First-principles data

monoclinic BiS2 (C2/m); r²SCAN shifted to the HSE06 gap+SOC; refractive index at 589 nm normal to the ab plane: 3.95; refractive index at 589 nm for light polarized along b: 4.47; refractive index for 589 nm light polarised parallel to the a-axis: 5.17
CsGdTe2 (R-3m); r²SCAN+rVV10 shifted to the HSE06 gap; ordinary refractive index at 589 nm: 2.92; refractive index n_c at 589 nm: 2.65
monoclinic Sn2Cs4Te7 (C2/c); r²SCAN+rVV10 shifted to the HSE06 gap; refractive index at 589 nm for light polarized along b: 2.86; refractive index n_c at 589 nm: 2.92; refractive index along a* (λ = 589 nm): 3.38
tetragonal MnBa2O4 (I4/mmm); r²SCAN+U shifted to the HSE06 gap; ordinary refractive index at 589 nm: 2.84; refractive index n_c at 589 nm: 2.43
monoclinic RuNiNa4O6 (C2); r²SCAN+U shifted to the HSE06 gap; refractive index at 589 nm at 7° to the c axis: 2.36; refractive index at 589 nm for light polarized along b: 3.15; principal refractive index at 589 nm (axis close to the bc-plane normal): 4.15
monoclinic NpBi2Na3S6 (C2/m); r²SCAN shifted to the HSE06 gap; refractive index at 589 nm normal to the ab plane: 2.60; refractive index n at 20° from [100] (λ = 589 nm): 2.81; refractive index for 589 nm light polarised at an angle of 20° to the b-axis: 2.81
monoclinic W2OF8 (P2/c); r²SCAN+U+rVV10 shifted to the HSE06 gap; refractive index at 589 nm approximately along c*: 1.72; refractive index at 589 nm for light polarized along b: 1.97; refractive index n at 7° from [100] (λ = 589 nm): 2.82
RbSb3Se5 (P21/c); r²SCAN+rVV10 shifted to the HSE06 gap; refractive index at 589 nm for light polarized along b: 3.68; refractive index at 589 nm at 61° to the c axis: 4.00; refractive index n at 22° from [100] (λ = 589 nm): 4.61
WSeS (P-6m2); r²SCAN shifted to the HSE06 gap+SOC; ordinary refractive index at 589 nm: 4.58; refractive index n_c at 589 nm: 3.18
trigonal CrHgSbCl6 (P312); r²SCAN+U+rVV10 shifted to the HSE06 gap; ordinary refractive index at 589 nm: 2.27; refractive index n_c at 589 nm: 2.51
monoclinic RuTlKCl6 (C2); r²SCAN+rVV10 shifted to the HSE06 gap; refractive index n at 31° from [100] (λ = 589 nm): 2.18; refractive index at 589 nm for light polarized along b: 2.29; refractive index at 589 nm at 20° to the c axis: 2.37
CsRbMnF5 (Pmmm); r²SCAN+U shifted to the HSE06 gap; refractive index for 589 nm light polarised parallel to the a-axis: 1.44; refractive index at 589 nm for light polarized along b: 1.48; refractive index n_c at 589 nm: 1.48